[EAM (force field)] CoFe₂Ni (space group No. 47): shear modulus (VRH average) = 46.20 GPa, E_Hill = 124.9 GPa, Voigt-Reuss-Hill Poisson ratio ν_VRH = 0.352, aggregate compressional wave velocity VP = 4.911 km/s, transverse sound velocity vt of the polycrystalline aggregate = 2.349 km/s, θD^el = 349.8 K
[DFT-PBEsol] anatase-type O₂Zr (space group No. 141), neutral vacant Zr site, 30-atom cell, Zr-rich: E_form = 17.9 eV
[DFT (LDA)] InNi₂Sb(100) (space group No. 31), 7.7 Å film (remark: doubtful: it includes the strain energy of another functional's geometry): surface energy γ = 1.4 J/m^2
[MACE-MPA-0 (machine-learned potential)] 4H-Ag(0001) (space group No. 194), 7.0 Å film: surface energy γ = 0.7 J/m^2 [expt.: Ag (Fm-3m): mean surface energy 1.14 J/m²]
[DFT-PBEsol] MnFe2Pd3Ni6 (space group Pm): magnetic moment per atom = 1.2 μB per atom
[DFT-HSE06] Hf₃S₃SeTe₂, sheet: theoretical VBM–CBM gap = 0.8 eV
[DFT-PBEsol] CoIr, (001) film, about 9 Å thick ({311} on the underlying cubic axes): cell parameter a = 2.634 angstrom, length of lattice vector b = 8.591 angstrom, average nearest-neighbour interatomic distance = 2.480 angstrom, separation of the outermost nuclei along the surface normal = 7.239 angstrom
[RPBE] BrCl₅Na₆ (space group No. 10), neutral vacant Na site (site 3 of 4), 24-atom cell: theoretical maximum bandgap in the neighbourhood of the Fermi energy = 5.145 eV, theoretical ε(lowest unoccupied) − ε(highest occupied) = 0.000 eV
[MACE-MPA-0 (machine-learned potential)] SiTi (space group No. 65), substitutional Zr impurity at the Ti site, 1 in 16: substitutional energy = 0.2 eV
[WC] CoF₄Na (space group No. 65): highest spin moment of any atom = 3.089 μB
[PW91] cubic CNb: N(E) within ~0.4 eV of EF = 0.371 states/eV per atom
[vdW-DF-cx] Hf₂S₄Se₂Zr (space group No. 12), sheet, 2 layers: harmonic average of the effective mass of holes over crystal directions = 0.213 m_0
[DFT-PBEsol] ordered InGa₀.₅Al₀.₅O₃ (space group No. 146), neutral vacant In site (site 1 of 2), 40-atom cell: total magnetic moment per cell = 2.998 μB, highest spin moment of any atom = 0.385 μB
[DFT-PBE] In2GaAlSb4 (space group Pmm2), neutral Sb vacancy (next to 2 Al and 2 In), 32-atom cell: average displacement of first-nearest-neighbor atoms away from the defect site = -0.085 angstrom, largest host-atom relaxation distance = 0.706 angstrom
[DFT-PBE] ordered Ge₀.₅Si₀.₅O₂(110) (space group No. 20), 10.2 Å film: EA = 4.4 eV
[HSE06@PBE] CO₄Si (space group No. 20), neutral interstitial O, 24-atom cell: theoretical maximum bandgap in the neighbourhood of the Fermi energy = 7.569 eV, theoretical ε(lowest unoccupied) − ε(highest occupied) = 7.569 eV
[DFT-PBEsol] O₅S₃W₄, neutral vacant O site (site 3 of 4) in a sheet, 36-atom cell, from the pure elements: E_form = 4.5 eV
[DFT-PBEsol] C₂MnV(112̄0) (space group No. 187), 4.0 Å film (remark: doubtful): surface energy γ = 3.4 J/m^2
[DFT (LDA)] KScO2 (space group R-3m), Rb substituting for K, 1 in 7: cell parameter a = 3.174 angstrom, cell parameter along the c axis = 18.09 angstrom, doped-site bond distance d_avg, averaged over the 6 nearest neighbours = 2.690 angstrom, atomic volume change ΔΩ/Ω0 = 1.143 %
[HSE06@PBE] B1 MgO(110), 6.0 Å film: theoretical VBM–CBM gap = 3.6 eV [expt.: bulk MgO (Fm-3m): band gap 7.8 eV (direct)]
[HSE06@PBE] GaNbO₄(010) (space group No. 65), 6.7 Å film: theoretical VBM–CBM gap = 4.8 eV
[DFT-PBEsol] ordered TaAs₀.₇₅P₀.₂₅ (space group No. 5): As–neighbour distance averaged over the 6 closest atoms = 2.592 angstrom, P–neighbour distance averaged over the 6 closest atoms = 2.560 angstrom
[DFT-PBE] CN₅Nb₃Ta₃ (space group No. 6): N(E) within ~0.4 eV of EF = 0.150 states/eV per atom, energy of mixing ΔE_mix (reference states: TaNbN₂ and TaNbC₂, both in space group Pm) = -36.88 meV/atom
[DFT-PBEsol] Ni₃Ta(100) (space group No. 59), 8.4 Å film: surface energy γ = 2.6 J/m^2